* Cu₅In(10-10) (P-62m), thickness t = 4.0 Å: r2SCAN+D3(BJ)-ATM electronic DOS in a window of about ±0.2 eV centered on the Fermi energy 0.354 states/eV per atom
* PdS₂V(11-20) (P-6m2), thickness t = 6.1 Å: DFT-LDA electronic DOS in a window of about ±0.2 eV centered on the Fermi energy 0.692 states/eV per atom
* Ag3Sn (P63/mmc): WC electronic DOS in a window of about ±0.2 eV centered on the Fermi energy 0.277 states/eV per atom
* Nb₄W₃ (R-3m): DFT (PBEsol) electronic DOS in a window of about ±0.2 eV centered on the Fermi energy 0.749 states/eV per atom, Voigt–Reuss–Hill shear modulus 68.43 GPa, Young's modulus E in the Hill approximation 187.6 GPa, elastic modulus C11 329.0 GPa, elastic modulus C12 189.9 GPa, elastic modulus C13 205.1 GPa
* Au₂InSb(110) (P4/mmm), thickness t = 11.2 Å: rev-vdW-DF2 electronic DOS in a window of about ±0.2 eV centered on the Fermi energy 0.406 states/eV per atom
* Ca2Mg4Zn (R-3m), (0001) surface, 14.8 Å film: DFT-LDA electronic DOS in a window of about ±0.2 eV centered on the Fermi energy 0.699 states/eV per atom
* AgCu₅ (P4/mmm): DFT (PBEsol) electronic DOS in a window of about ±0.2 eV centered on the Fermi energy 0.297 states/eV per atom, Voigt–Reuss–Hill shear modulus 49.51 GPa, Young's modulus E in the Hill approximation 134.3 GPa, elastic modulus C11 233.3 GPa, elastic modulus C12 95.78 GPa, elastic modulus C13 144.1 GPa
* CoGa₂Ru (Fm-3m): MGGAC electronic DOS in a window of about ±0.2 eV centered on the Fermi energy 0.290 states/eV per atom, mean Fermi velocity ⟨vF⟩ 7.453 10⁵ m/s
* Zr2ZnN (R-3m): vdW-DF-cx electronic DOS in a window of about ±0.2 eV centered on the Fermi energy 0.585 states/eV per atom, mean Fermi velocity ⟨vF⟩ 3.396 10⁵ m/s
* CrIr2Rh (I4/mmm): OFR2 electronic DOS in a window of about ±0.2 eV centered on the Fermi energy 0.940 states/eV per atom, mean Fermi velocity ⟨vF⟩ 4.549 10⁵ m/s, spin polarization near the Fermi level 14.65 %, maximum spin magnetic moment on a single atom 1.615 Bohr magnetons
* AsMgPt(110) (F-43m), thickness t = 6.4 Å: DFT-LDA (remark: doubtful) electronic DOS in a window of about ±0.2 eV centered on the Fermi energy 0.452 states/eV per atom
* Co₃Fe(11-20) (R-3m), thickness t = 4.9 Å: hybrid DFT (HSE06) electronic DOS in a window of about ±0.2 eV centered on the Fermi energy 0.195 states/eV per atom, spin polarization near the Fermi level 41.54 %, maximum spin magnetic moment on a single atom 3.373 Bohr magnetons
* Ta4CN (C2/m), (010) surface, 4.6 Å film: r2SCAN+D3(BJ) electronic DOS in a window of about ±0.2 eV centered on the Fermi energy 0.613 states/eV per atom
* AgAu₃ (P6₃/mmc): WC electronic DOS in a window of about ±0.2 eV centered on the Fermi energy 0.331 states/eV per atom
* AsU(110) (Pm-3m), thickness t = 9.8 Å: DFT (r2SCAN) electronic DOS in a window of about ±0.2 eV centered on the Fermi energy 0.772 states/eV per atom, spin polarization near the Fermi level 75.06 %, maximum spin magnetic moment on a single atom 2.805 Bohr magnetons
* Ni2AgSn4 (R-3m), (10-11) surface, 10.9 Å film: HSE12s electronic DOS in a window of about ±0.2 eV centered on the Fermi energy 0.338 states/eV per atom